First-principles data

We ran an optimally tuned hybrid (PBE-based) on Ca3MoO6 (space group R-3) and found that its optimally tuned short-range exact-exchange fraction is 21.6 % and its spread of the Wannier function used for tuning is 1.19 Å².

We ran an optimally tuned hybrid (PBE-based) on Hg$_{2}$SnSe$_{4}$ (space group I$\bar{4}$) and found that its optimally tuned short-range exact-exchange fraction is 25.6 % and its spread of the Wannier function used for tuning is 3.78 Å².

When BaBi$_{2}$O$_{6}$ (space group P$\bar{3}$1m) is calculated with an optimally tuned hybrid (PBE-based), the optimally tuned short-range exact-exchange fraction is 19.9 % and the spread of the Wannier function used for tuning is 3.08 Å².

When Cs$_{3}$InO$_{3}$ (space group C2/m) is calculated with an optimally tuned hybrid (PBE-based), the optimally tuned short-range exact-exchange fraction is 22.0 % and the spread of the Wannier function used for tuning is 1.72 Å².

We ran an optimally tuned hybrid (PBE-based) on monoclinic InNbO$_{4}$ and found that its optimally tuned short-range exact-exchange fraction is 22.2 % and its spread of the Wannier function used for tuning is 1.14 Å².

When Ba$_{3}$SrSn$_{2}$O$_{6}$ (space group P$\bar{3}$m1) is calculated with an optimally tuned hybrid (PBE-based), the optimally tuned short-range exact-exchange fraction is 23.8 % and the spread of the Wannier function used for tuning is 3.64 Å².

When SbSiTe3 (space group R-3, #148) is calculated with an optimally tuned hybrid (PBE-based), the optimally tuned short-range exact-exchange fraction is 22.3 % and the spread of the Wannier function used for tuning is 4.92 Å².

We ran an optimally tuned hybrid (PBE-based) on NbAgRb2Se4 (space group Fddd, #70) and found that its optimally tuned short-range exact-exchange fraction is 30.0 % and its spread of the Wannier function used for tuning is 2.64 Å².